DFT results

DFT (r2SCAN) gives Hg₅S₂Se₃ [Imm2] (remark: without LO-TO splitting) a top zone-centre optical mode of 262 1/cm. hybrid DFT (HSE06) gives RhCo₄ [I4/m] a volume per atom of 12.1 Å³/atom. rev-vdW-DF2 gives ZrRhPdCu [Pmmm] a density of electronic states g(E) within roughly 0.2 eV on either side of the Fermi level of 0.197 states/eV per atom and an average electron speed at the Fermi level of 4.253 10⁵ m/s. PET-OMat-S (machine-learned potential) gives In₂AlGaB₂P₆ [P1] a volume per atom of 18.9 Å³/atom. DFT (LDA) gives MoSSe [Cm] an enthalpy of formation of -0.89 eV atom⁻¹. PET-OMAD-S (machine-learned potential) predicts that Tl₂HfCl₂Br₄ [C2/m] has an enthalpy of formation of -1.38 eV atom⁻¹. DFT (r2SCAN) gives SrB₂C₂ [I4/mcm] a harmonic mean of the directional hole effective masses of 0.517 m_0 and a highest phonon frequency at q = 0 for the cell used in the calculation of 1249 1/cm. PET-OMat-S (machine-learned potential) predicts that Ti₆Nb₂VZn₃ [Cmmm] (+2.4% biaxial strain in the (001) plane, other dimensions held) (remark: without LO-TO splitting) has a top zone-centre optical mode of 225 1/cm.